Within HSE06 hybrid DFT, BiFe2SbO6 (space group Cm) is found to have a largest atomic spin magnetic moment of 4.181 μ_B. TiVO4 (space group C2/c) was studied in HSE06 hybrid DFT, where its largest atomic spin magnetic moment equals 0.843 μ_B.